First-principles data

Within r2SCAN+rVV10, a (101)-oriented monoclinic Ge5Te4Se surface [No. 12] (outermost layer Ge5Te4Se, subsurface Ge5Te4Se, from the bulk band edges) is found to have a conduction band minimum below the vacuum level of 4.0 eV.